Simulation summary

| crystal | symmetry | method | remark | E_f [eV per atom] |
|---|---|---|---|---|
| In3Au2Pd | #160 | PBE | - | -0.21 |
| SnGe2Si3N8 | #6 | PBEsol | doubtful: it includes the strain energy of another functional's geometry | -0.52 |
| antiperovskite InLa3C | - | PBEsol | - | -0.32 |
| Ga2InAs2Sb | #156 | PBE | - | -0.18 |
| ordered Ti0.5Hf0.5C | #160 | SevenNet-0 (machine-learned potential) | - | -0.26 |
| ordered Ge0.5Si0.5O2 | #109 | LDA | doubtful: it includes the strain energy of another functional's geometry | -2.57 |
| AlLuO3 | #160 | PBE | - | -3.20 |
| Sr2NF | #166 | MS2 | doubtful: it includes the strain energy of another functional's geometry | -1.83 |